Calculated properties

When a neutral nickel vacancy defect (next to 2 Pt and 6 Sn) in Sn₄Ni₃Pt₂ [P3m1] (36-atom cell) is calculated with r²SCAN, the electronic DOS in a window of about ±0.4 eV centered on the Fermi energy is 0.430 states/eV per atom.
When a germanium-for-silicon substitution in Cu₅Si [Cm] (1 in 6) is calculated with HSE, the electronic DOS in a window of about ±0.4 eV centered on the Fermi energy is 0.224 states/eV per atom.
When a molybdenum-for-copper substitution in L12 Cu₃Pt (1 in 24) is calculated with r²SCAN, the electronic DOS in a window of about ±0.4 eV centered on the Fermi energy is 0.375 states/eV per atom.
We ran LDA (VWN) on Ag₄Mg₆Ba [P6̄m2] and found that its electronic DOS in a window of about ±0.4 eV centered on the Fermi energy is 0.542 states/eV per atom.
When neutral antisite antimony on the rhodium sublattice in RhIrLaSb₂ [P4/nmm] (30-atom cell) is calculated with optB88-vdW, the electronic DOS in a window of about ±0.4 eV centered on the Fermi energy is 0.492 states/eV per atom.
When GaRuSr₂N [P4/mmm] is calculated with r2SCAN+SOC, the electronic DOS in a window of about ±0.4 eV centered on the Fermi energy is 0.468 states/eV per atom.
When Ge substituting for Ga in Hf3Ta2Ga3 [P63/mcm] (1 in 12) is calculated with HSE, the electronic DOS in a window of about ±0.4 eV centered on the Fermi energy is 0.324 states/eV per atom.
We ran SOGGA on a zirconium-for-titanium substitution in ZnPdTi₂ [I4/mmm] (1 in 18) and found that its electronic DOS in a window of about ±0.4 eV centered on the Fermi energy is 1.081 states/eV per atom.
We ran MS-PBEl on a neutral Ga vacancy (site 1 of 2) in CaGa4 [P-1] (25-atom cell) and found that its electronic DOS in a window of about ±0.4 eV centered on the Fermi energy is 0.271 states/eV per atom.
We ran GGA-PBEsol on a silicon-for-germanium substitution (site 1 of 3) in Ni₁₂Pt₂Ge₇ [P6̄] (1 in 14) and found that its electronic DOS in a window of about ±0.4 eV centered on the Fermi energy is 0.527 states/eV per atom.
When a magnesium-for-bismuth substitution in anti-ThCr2Si2-type BiLa₂O₂ (20% Mg) is calculated with r2SCAN+SOC, the electronic DOS in a window of about ±0.4 eV centered on the Fermi energy is 0.214 states/eV per atom.
When a neutral Al-on-Ga antisite (4-fold site) in Ba2ZnGa3Al4 [P-4m2] (30-atom cell) is calculated with r²SCAN, the electronic DOS in a window of about ±0.4 eV centered on the Fermi energy is 0.269 states/eV per atom.
When a neutral Y-on-Ba antisite (site 1 of 2) in Ba3YSb2O9 [P-3m1] (30-atom cell) is calculated with DFT-LDA (remark: doubtful: the cell's symmetry or starting geometry may have kept it from a lower structure), the electronic DOS in a window of about ±0.4 eV centered on the Fermi energy is 0.076 states/eV per atom.
We ran SOGGA11 on a neutral Ag interstitial in CaAu10Ag2 [P-1] (26-atom cell) and found that its electronic DOS in a window of about ±0.4 eV centered on the Fermi energy is 0.283 states/eV per atom.
We ran r²SCAN on Fe15GaGe4 [P4/mmm] and found that its electronic DOS in a window of about ±0.4 eV centered on the Fermi energy is 0.466 states/eV per atom, its spin polarization P close to the Fermi level is -3.92 % and its maximum local spin moment is 2.742 μ_B.
When a scandium-for-magnesium substitution in AlB2-type MgB₂ [P6/mmm] (1 in 24) is calculated with AM05, the electronic DOS in a window of about ±0.4 eV centered on the Fermi energy is 0.223 states/eV per atom.